rVV10 predicts that NbTe4 in P4/mcc (+1.5% uniaxial strain along [001]) has a theoretical VBM–CBM gap of 0.00 eV. In experiments on unstrained NbTe4 (P4/mcc), the band gap is 0 eV (metallic, no gap).
PBEsol predicts that Ta6S in P-1 has a theoretical VBM–CBM gap of 0.00 eV.
HSE06 gives AuAgPd6In4 in P3m1 a theoretical VBM–CBM gap of 0.00 eV.
HSE06 predicts that cubic perovskite BaNbO3 in Pm-3m (under an applied pressure of 3 GPa) has a theoretical VBM–CBM gap of 0.00 eV.
PBEsol+D3 predicts that ordered BBr1.5I1.5 in Pm has a theoretical VBM–CBM gap of 2.88 eV.
HSE06+D3(BJ) gives SnTiS2Se2 in P-1 (with the lattice vectors of SnSiS2Se2) a theoretical VBM–CBM gap of 0.00 eV.
SCAN gives Ta4Pt3 in P6/mmm a theoretical VBM–CBM gap of 0.00 eV.
r2SCAN predicts that WRuCo4 in F-43m has a theoretical VBM–CBM gap of 0.00 eV.
r2SCAN predicts that ordered ZnSe0.125S0.375Te0.5 in C2 has a theoretical VBM–CBM gap of 1.91 eV.
HSE06 predicts that NiGeO2 in P4/nmm (remark: doubtful) has a theoretical VBM–CBM gap of 1.88 eV.
optB88-vdW predicts that Ag4CuIn3 in P3m1 has a theoretical VBM–CBM gap of 0.00 eV.
HSE12s predicts that Ti4O5 in I4/m has a theoretical VBM–CBM gap of 0.00 eV.
LDA gives ZrPdSb in Pnma a theoretical VBM–CBM gap of 0.00 eV.
rVV10 predicts that Cr2OTeBr2 in Pmmn (under an applied pressure of 1 GPa) has a theoretical VBM–CBM gap of 0.00 eV.
LDA gives Fe2Au6Cu in C2/m a theoretical VBM–CBM gap of 0.00 eV.
rMS-RPBEl predicts that Ni8N in Fm-3m (+0.5% uniaxial strain along [001]) has a theoretical VBM–CBM gap of 0.00 eV.